Simulation summary

Within HSE06 hybrid DFT, Ba2La2S5 in Ima2 is found to have a theoretical band gap of 3.07 eV. Within DFT (PBEsol), Sr2CuFeO3S in P4/nmm is found to have a theoretical band gap of 0.00 eV. Cs2PdF3I in Amm2 was studied in DFT-LDA, where its theoretical band gap equals 1.06 eV. Within HSE06 hybrid DFT, GeSiC in I-4m2 (+3% biaxial strain in (001), no Poisson relaxation) is found to have a theoretical band gap of 0.46 eV. CuAlF6 in P-3 (-2.4% biaxial strain in the (0001) plane, other dimensions held) was studied in r2SCAN meta-GGA (remark: doubtful), where its theoretical band gap equals 1.80 eV. ordered FeIn0.2Al0.8 in P4/mmm was studied in BLYP, where its theoretical band gap equals 0.00 eV. 27H-silicon carbide was studied in AK13, where its theoretical band gap equals 2.76 eV. When SiC (α (hexagonal), P63mc) is measured, the band gap is 3.1 eV. Within HSE06 hybrid DFT, Ca2LaAg2Al7 in R-3m is found to have a theoretical band gap of 0.00 eV. HfZr3Si2C6 in P3m1 was studied in ωB97X, where its theoretical band gap equals 5.31 eV. Within PBEsol0, cubic BaTiO3 in Pm-3m (+3% shear strain between [001] and [110]) is found to have a theoretical band gap of 3.73 eV. In the lab, unstrained BaTiO3 (Pm-3m) shows a band gap of 3.41 eV (thermal gap from high-temperature equilibrium conductivity (above 600 C), conductivity minimum vs PO2). Fe3Pd2Ni in C2/m (at 9 GPa) was studied in PBEsol+DMFT, where its theoretical band gap equals 0.00 eV. Mo2W2S7Te in P3m1 (+1.6% strain applied along the [11-20] axis) was studied in rev-vdW-DF2, where its theoretical band gap equals 0.29 eV. NaZn2AlSe4 in I-42m was studied in vdW-DF, where its theoretical band gap equals 1.54 eV. Within PBEsol+DMFT, nickel niobate in P42/mnm is found to have a theoretical band gap of 2.85 eV. In experiments on NiNb2O6 (columbite-type orthorhombic, Pbcn), the band gap is 2.2 eV. Within DFT (PBEsol), Au2CuSn4 in C2/m ((010) in-plane biaxial strain of +4.5%) is found to have a theoretical band gap of 0.00 eV. Ga4SnSb2Te in Fmm2 ((001) in-plane biaxial strain of +1.6%) was studied in HSE06 hybrid DFT, where its theoretical band gap equals 0.17 eV.